Calculated properties

Task: estimate the rev-vdW-DF2 result for paraguanajuatite (bismuth(III) selenide).
Answer: ΔEf -0.38 eV/atom
Measurements on it find a formation enthalpy of -145.5 kJ/mol (298.15 K, selected average of experimental determinations).

Task: estimate the r²SCAN result for YMgZn4 (#191).
Answer: ΔEf -0.33 eV/atom

Task: estimate the r²SCAN result for Ca3Fe2Zr2SiO12 (#142).
Answer: ΔEf -3.06 eV/atom

Task: estimate the r²SCAN result for Ni15PtGe4 (#123).
Answer: ΔEf -0.19 eV/atom

Q: What does HSE06 give for Mg3SbN (#221)?
A: The ΔEf is -0.69 eV/atom.

Task: estimate the r²SCAN result for Sc3VO (#123).
Answer: ΔEf -1.22 eV/atom

Task: estimate the r²SCAN result for AgMg2InS4 (Cm).
Answer: ΔEf -1.09 eV/atom

Q: What does HSE06+D3 give for CdGaPS (#160)?
A: The ΔEf is -0.59 eV/atom.